Simulation summary

compound & case & theory & remark & result \\
\hline
H-capped Si(110) (one H per first-layer Si) functionalized with 0.8 F per nm² by displacement of H & recoil ejection of F from the surface, 7.016 eV primary knock-on atom F in the topmost position, 1 F–Si bond to the slab, directed along the normal toward vacuum, 1.25 nm² cell, 0 K, one simulation & r2SCAN molecular dynamics & - & mag. moment on the F (atomic spheres, 6.61 fs) 0.00 μB; mag. moment on the F (atomic spheres, 14.26 fs) 0.00 μB; mag. moment on the F (atomic spheres, 23.14 fs) 0.00 μB; mag. moment on the F (atomic spheres, 33.64 fs) 0.37 μB; mag. moment on the F (atomic spheres, 45.64 fs) 0.46 μB; mag. moment on the F (atomic spheres, 60.64 fs) 0.52 μB \\
initially clean TiN(100) in which N is replaced by 3 F, 8.4 per square nanometre & recoil ejection of F from the surface, 7.522 eV primary knock-on atom F in the topmost position, 1 F–Ti bond to the slab, directed along the normal toward vacuum, 0.71 nm² cell, 0 K, one simulation & r2SCAN molecular dynamics & the fragment may still share charge with the slab where its flight was stopped & mag. moment on the F (atomic spheres, 6.35 fs) 0.03 μB; mag. moment on the F (atomic spheres, 13.54 fs) 0.06 μB; mag. moment on the F (atomic spheres, 20.4 fs) 0.14 μB; mag. moment on the F (atomic spheres, 29.74 fs) 0.25 μB; mag. moment on the F (atomic spheres, 40.13 fs) 0.31 μB; mag. moment on the F (atomic spheres, 51.31 fs) 0.37 μB \\